Calculated properties

diffusion Monte Carlo on cohesion (with LDA's fixed nodes) run on tetragonal selenium dioxide (SeO2) in P4_2/mbc finished: diffusion Monte Carlo cohesive energy = 3.30 eV atom⁻¹
diffusion Monte Carlo on cohesion (with LDA's fixed nodes) run on orthorhombic silicon disulfide finished: diffusion Monte Carlo cohesive energy = 4.28 eV atom⁻¹; vs measured: cohesive energy 4.21 eV per atom (heats of formation)
diffusion Monte Carlo on cohesion (with LDA's fixed nodes) run on rhombohedral YBiTeSe2 in R3m finished: diffusion Monte Carlo cohesive energy = 4.25 eV atom⁻¹
diffusion Monte Carlo on cohesion (with LDA's fixed nodes) run on Ca3SbN in Pm-3m finished: diffusion Monte Carlo cohesive energy = 3.79 eV atom⁻¹
diffusion Monte Carlo on cohesion (with LDA's fixed nodes) run on scheelite-type sodium periodate in I4_1/a finished: diffusion Monte Carlo cohesive energy = 2.88 eV atom⁻¹
diffusion Monte Carlo on cohesion (with LDA's fixed nodes) run on tetragonal yttrium oxytelluride (Y2O2Te) in I4/mmm finished: diffusion Monte Carlo cohesive energy = 6.68 eV atom⁻¹
diffusion Monte Carlo on cohesion (with LDA's fixed nodes) run on antifluorite lithium telluride finished: diffusion Monte Carlo cohesive energy = 3.10 eV atom⁻¹; vs measured: cohesive energy 2.97 eV per atom (heats of formation)
diffusion Monte Carlo on cohesion (with LDA's fixed nodes) run on monoclinic Ba2SiTe4 in P2_1/m finished: diffusion Monte Carlo cohesive energy = 3.98 eV atom⁻¹
diffusion Monte Carlo on cohesion (with LDA's fixed nodes) run on tetragonal LiBeP in P4/nmm finished: diffusion Monte Carlo cohesive energy = 3.40 eV atom⁻¹
diffusion Monte Carlo on cohesion (with LDA's fixed nodes) run on rhombohedral KAgF6 in R-3 finished: diffusion Monte Carlo cohesive energy = 2.28 eV atom⁻¹
diffusion Monte Carlo on cohesion (with LDA's fixed nodes) run on monoclinic NaCuF4 in C2/m finished: diffusion Monte Carlo cohesive energy = 3.13 eV atom⁻¹
diffusion Monte Carlo on cohesion (with LDA's fixed nodes) run on orthorhombic strontium iodide (SrI2) in Pnma finished: diffusion Monte Carlo cohesive energy = 3.47 eV atom⁻¹; vs measured: SrI2 (Pbca): cohesive energy 225.5 kcal/mol (experimental atomization energy per formula unit)
diffusion Monte Carlo on cohesion (with LDA's fixed nodes) run on orthorhombic Ba(NH2)I in Pnma finished: diffusion Monte Carlo cohesive energy = 3.59 eV atom⁻¹
diffusion Monte Carlo on cohesion (with LDA's fixed nodes) run on NaSbBr6 in R-3 finished: diffusion Monte Carlo cohesive energy = 2.30 eV atom⁻¹
diffusion Monte Carlo on cohesion (with LDA's fixed nodes) run on tetragonal Na2MgI4 in I-4 finished: diffusion Monte Carlo cohesive energy = 2.65 eV atom⁻¹
diffusion Monte Carlo on cohesion (with LDA's fixed nodes) run on rhombohedral tetraphosphorus triselenide (P4Se3) in R3 finished: diffusion Monte Carlo cohesive energy = 3.02 eV atom⁻¹